We ran r²SCAN on orthorhombic Al2 Cu1 Mg1 Pd2 Y3 (Amm2) and found that its DOS within ~0.2 eV of EF is 0.580 states/eV per atom.